CrVO₄-III | HSE06 (on a learned potential's structures, which DFT didn't relax again where its forces were small, with any size correction from that potential's own relaxations, and in HSE06's lattice) | 3D migration barrier of interstitial H (HSE06): 1.533 eV
Cr3VO6 (R3), ion: H, by: interstitial, directions: 3 | a search for hops corrected in HSE06 (with a learned potential, which alone relaxed some or all structures) | 3D migration barrier of interstitial H (HSE06): 0.762 eV
scheelite-type NdAsO₄ | a search for hops corrected in HSE06 (with a learned potential, which alone relaxed some or all structures) | 3D migration barrier of interstitial H (HSE06): 0.49 eV
KIO₄ (I4₁/a) | HSE06 (on a learned potential's structures, which DFT didn't relax again where its forces were small, with any size correction from that potential's own relaxations, and in HSE06's lattice) | 3D migration barrier of interstitial H (HSE06): 0.431 eV
Nd2MgSnO6 (P21/c) | HSE06 (on a learned potential's structures, which DFT didn't relax again where its forces were small, with any size correction from that potential's own relaxations, and in HSE06's lattice) | 3D migration barrier of interstitial H (HSE06): 0.708 eV
ferroelectric LiNbO3 (R3c) | a search for hops corrected in HSE06 (with a learned potential, which alone relaxed some or all structures) | 3D migration barrier of interstitial H (HSE06): 0.816 eV
beta-Al₂TiO₅ (Cmcm) | a search for hops corrected in HSE06 (with a learned potential, which alone relaxed some or all structures) (remark: here with no correction for the supercell's size) | 3D migration barrier of interstitial H (HSE06): 1.794 eV
Mg₂SiO₄ (Fd3̄m) | a search for hops corrected in HSE06 (with a learned potential, which alone relaxed some or all structures) | 3D migration barrier of interstitial H (HSE06): 0.254 eV
scheelite LuVO₄ | HSE06 (on a learned potential's structures, which DFT didn't relax again where its forces were small, with any size correction from that potential's own relaxations, and in HSE06's lattice) | 3D migration barrier of interstitial H (HSE06): 0.622 eV
Ba₃In₂O₆ (I4/mmm), ion: H, by: interstitial, directions: 3 | a search for hops corrected in HSE06 (with a learned potential, which alone relaxed some or all structures) | 3D migration barrier of interstitial H (HSE06): 0.776 eV
GdAlO₃ perovskite (Pnma) | a search for hops corrected in HSE06 (with a learned potential, which alone relaxed some or all structures) | 3D migration barrier of interstitial H (HSE06): 0.578 eV
YAl3O6 (C2/c) | a search for hops corrected in HSE06 (with a learned potential, which alone relaxed some or all structures) | 3D migration barrier of interstitial H (HSE06): 1.464 eV